scandium platinum phosphide (ScPtP) (space group P6̄m2) by DFT (r2SCAN) => reflectance trough wavelength 610 nm, R at the reflectance dip 38 %
Ba₄Au₃Sn intermetallic (space group Pmm2) by DFT (r2SCAN) => reflectance trough wavelength 400 nm, R at the reflectance dip 27 %